* the reaction Mo(N(CH3)2)2* + H* → Mo(N(CH3)2)* + HN(CH3)2* on Mo(110): rev-vdW-DF2 (remark: this method puts whole depositions too far uphill) reaction energy for separately adsorbed reactants and products 1.32 eV
* the reaction cyclo[C(CHCH2)CH(O)CHCHCHCH]* → cyclo[C(CHCH)CH(O)CHCHCHCH]* + H* on Ru(10-15): RPBE//rev-vdW-DF2 (remark: not checked against measurements) reaction energy for separately adsorbed reactants and products 0.35 eV
* hydroxylated (101) face of α-cristobalite (SiO2) bearing 4.9 Q³ silanols per nm², etch step (*O)2ZrF2 + HF(g) + H2O(g) → (*O)ZrF3···*OH + H2O(g) (HF adding across the Zr-O back bond, with H2O as the proton's relay; once the site has reacted with 1 HF; Zr in place of the reacting Si atom; the site also has a dative bond to *OH), lateral cell size: 1.63 nm²: RPBE//r2SCAN+rVV10 (remark: not checked against measurements; the product is barely a minimum) ΔE (separated reactants → adsorbed products) -0.79 eV, energy required to desorb the volatile reaction product 0.45 eV
* hydroxylated m-ZrO2(-111) with 4.5 bridging OH/nm², reaction O-H* + MoCl5 → O-MoCl4* + HCl at a full inhibitor layer of butanethiol (bound by BuSH + OH* → C4H9S* + H2O; 3.0 per nm²), 1.33 nm² periodic slab model: optB88-vdW//r2SCAN+rVV10 (remark: not checked against measurements) overall energy change of reaction from isolated reactants to isolated products -1.03 eV